DFT results

tetragonal ZrS2 (I41/amd) | PET-OMAD-S (machine-learned potential) | energy relative to the P42/nmc structure: -89.36 meV/atom
cubic ZrSe2 (Pa-3) | GFN1-xTB (tight binding) | energy relative to the P42/nmc structure: -82.07 meV/atom